| Compound | System | Theory | Remark | Mg–H distance (center to ligand) [Å] | Mg-N internuclear distance [Å] | H–Mg–N angle [degrees] |
|---|---|---|---|---|---|---|
| gaseous MgH(NEt2)⁻ | doublet, anion of: (diethylamido)hydridomagnesium | ωB97X-D3(BJ) | the ion is at best metastable | 1.787 | 1.977 | 118 |